DFT results

Formula & Symmetry & Theory & Density of states within about 0.4 eV of the Fermi level [states/eV per atom] \\
\hline
Mo3B4 & Immm & DFT-LDA & 0.422 \\
IrWNb$_6$ & Amm2 & DFT-LDA & 0.711 \\